{"compound": "diffusion of the O vacancy along the (01-12) twin boundary in corundum Al2O3", "system": "charge 0", "method": "r²SCAN", "remark": "not checked against measurements; not relaxed in its magnetic state", "point-defect segregation energy from bulk Al₂O₃ (negative if exothermic) [eV]": -0.12}